DFT results

Q: What does r2SCAN+D3(BJ) give for rhombohedral At2 Cl1 La1 (R3m)?
A: The volume is 39.6 A^3/atom.

Q: What does PET-OMat-S+D3(BJ) (machine-learned potential) give for rhombohedral ordered Rb1.5KLi0.5As (R-3m) (lattice fixed to that of Rb3K2LiSb2)?
A: The C44 is 3.81 GPa, the Poisson's ratio ν_H in the Hill approximation is 0.220, the longitudinal wave velocity of the polycrystalline aggregate is 2.383 km s⁻¹, the transverse sound velocity v_t of the polycrystalline aggregate is 1.428 km s⁻¹ and the elastic Debye temperature θ_D is 139.8 K.

Task: estimate the GGA-PBEsol result for Pb6SiGeO2 (P4/mmm).
Answer: C44 15.12 GPa, Poisson's ratio ν_H in the Hill approximation 0.343, longitudinal wave velocity of the polycrystalline aggregate 3.116 km s⁻¹, transverse sound velocity v_t of the polycrystalline aggregate 1.524 km s⁻¹ and elastic Debye temperature θ_D 177.0 K

Q: What does rev-vdW-DF2 give for PdNiGe2 (P21/m) (-3.6% uniaxial strain along [001], other dimensions held)?
A: The DOS within ~0.2 eV of E_F is 0.320 states/eV per atom, the E_strain is 10.99 meV/atom and the uniaxial stress (tension positive) is -6.409 GPa.